Calculated properties

* the aqueous oxidation of the Si-H bond of Si(SiH3)(SnH3)(OH)-H (a cluster model of SiGeSn) by peracetic acid, 3 further explicit waters, etchant at 1 mol/L, multistep oxidation: PBE0-D3(BJ)/SMD//B3LYP-D4 (remark: this method missed its lab check) Gibbs free energy at 25 °C of adduct intermediate Int1 referenced to the infinitely separated reactants 60.3 kJ mol⁻¹, TS2 free energy vs. free reactants (2 H transfers, 25 °C) 69.1 kJ mol⁻¹, ΔG(separated reactants → adduct Int2) at 25 °C 33.9 kJ mol⁻¹, Gibbs energy of the third transition state relative to the separated reactants (H-O forms, Si-H breaks, O-O breaks and 3 H transfers, 25 °C) 81.7 kJ/mol
* H<sub>2</sub>O<sub>2</sub>-induced oxidation in water of the Ge–Si linkage in a GeH(OH)<sub>2</sub>–SiH<sub>3</sub> cluster representing SiGe, multistep oxidation in 1 M etchant with 3 extra explicit solvent waters: ωB97M-V/SMD//B3LYP-D4 (remark: this method missed its lab check) free energy of INT1 (bond still intact) relative to isolated reactants at 25 °C 74.7 kJ mol⁻¹
* neutral hydrolysis in water of the Si–C linkage in SiF<sub>3</sub>–CH<sub>2</sub>Cl (cluster model of a low-k film as made or after plasma exposure), +3 explicit H2O, pure H2O, associative: DLPNO-CCSD(T)/CBS//B3LYP-D4 plus ωB97M-V/SMD solvation (remark: this method missed its lab check) Gibbs free energy at 25 °C of adduct intermediate Int1 referenced to the infinitely separated reactants 20.1 kJ mol⁻¹, ΔG(separated reactants → adduct Int2) at 25 °C 26.9 kJ mol⁻¹, relative Gibbs free energy G<sub>rel</sub> of TS3 versus separated reactants, Si-C bond breaking and H transfer, 25 °C 148.8 kJ mol⁻¹, ΔG<sub>PC</sub> relative to isolated reactants (T = 25 °C) -85.4 kJ mol⁻¹
* aqueous reaction of H3PO4 with Si(OH)3–NHSi(OH)3 (a molecular model of silicon nitride) to cleave the Si–N linkage, plus 3 explicit H2O, etchant conc. 1 M, proceeding associatively: ωB97M-V/SMD//B3LYP-D4 (remark: this method missed its lab check) Gibbs free energy at 25 °C of adduct intermediate Int1 referenced to the infinitely separated reactants 16.1 kJ mol⁻¹, ΔG(separated reactants → adduct Int2) at 25 °C 19.7 kJ mol⁻¹, G<sub>rel</sub> of the 3rd TS (Si–N bond scission with H transfer, T = 25 °C, zero at isolated reactants) 34.0 kJ mol⁻¹
* HBr attack on an In(OH)<sub>2</sub>(H<sub>2</sub>O)-PH<sub>2</sub> cluster representing InP with In–P bond rupture in aqueous medium, extra explicit H2O: 3, etchant: 1 mol/L, preassociated, pathway: metal binds incoming ligand first: DLPNO-CCSD(T)/CBS//B3LYP-D4 plus ωB97M-V/SMD solvation (remark: this method missed its lab check; includes the metal's uptake of water; the metal may hold too few waters) Gibbs free energy of the first intermediate (bond intact, new non-water ligand on the metal) relative to the separated reactants at 25 °C -72.4 kJ mol⁻¹, TS2 free energy vs. free reactants (3 H transfers, 25 °C) 21.3 kJ mol⁻¹, free energy of intermediate 2, with the bond unbroken and a new non-aqua ligand on the metal centre, relative to the isolated reactants at 25 °C -37.8 kJ mol⁻¹
* cleavage of the Si–N bond of the silicon nitride cluster model Si(NH<sub>2</sub>)F<sub>2</sub>-N(SiH<sub>3</sub>)<sub>2</sub> by H<sub>3</sub>PO<sub>4</sub> in aqueous solution, 3 additional explicit water molecules, 1 M etchant, associative mechanism: ωB97M-V/C-PCM//B3LYP-D4 (remark: this method missed its lab check) Gibbs free energy at 25 °C of adduct intermediate Int1 referenced to the infinitely separated reactants 24.1 kJ mol⁻¹
* the aqueous cleavage of the Si-N bond of SiF3-N(SiH3)2 (a cluster model of silicon nitride) by HF, 6 further explicit waters, etchant at 1 mol/L, associative path: r2SCAN-D4/SMD//B3LYP-D4 (remark: this method missed its lab check) Gibbs free energy at 25 °C of adduct intermediate Int1 referenced to the infinitely separated reactants -16.9 kJ mol⁻¹, Gibbs energy of the Si–O bond-forming transition state (TS2) at 25 °C measured from the reactants at infinite separation 15.5 kJ mol⁻¹, ΔG(separated reactants → adduct Int2) at 25 °C 8.1 kJ mol⁻¹, free energy of the third transition state (2 hydrogen transfers) relative to the isolated reactants at 25 °C 2.9 kJ mol⁻¹, Gibbs energy ΔG at 25 °C of the third intermediate (an adduct) referenced to infinitely separated reactants -31.6 kJ mol⁻¹, Gibbs free energy of the fourth transition state (H transfer) relative to the separated reactants at 25 °C -28.6 kJ mol⁻¹